Simulation summary

compound & space group & theory & remark & formation energy from the elements [eV per atom] \\
\hline
CaCs2Cl2I2 & I4/mmm, no. 139 & OFR2 & - & -2.2 \\
KRbTe5 & Cm, no. 8 & DFT (PBEsol) & - & -0.5 \\
Ca2PbBr6 & C2/m & HSE06+D3(BJ) & - & -2.0 \\
PdBaSe2O6 & C2/c, no. 15 & DFT-LDA & doubtful: it includes the strain energy of another functional's geometry & -1.5 \\
SrNi2Al3 & P6/mmm & hybrid DFT (HSE06) & - & -0.4 \\
ScRuGe & P-62m & DFT (PBEsol) & - & -0.8 \\
Cu2Te2S & C2/m, no. 12 & DFT-LDA & - & 0.0 \\
Zn3AgLa2 & P-6m2, no. 187 & PET-OMAD-S (machine-learned potential) & doubtful: it relaxed to a cell whose proportions differ from the given one's by over 8% & -0.3 \\